Simulation summary

Q: What does r²SCAN+rVV10 give for ZnO in the rock-salt structure with Be occupying 4 of the 16 Zn sites in the cell (single SQS, relaxed to zero stress) (remark: not checked against measurements; the rock-salt cell is probably only metastable; the rock-salt cell is far from its ideal form; functionals give different forms of the rock-salt cell)?
A: The energy relative to 0.75 wurtzite ZnO + 0.25 wurtzite BeO is 386.1 meV per formula unit.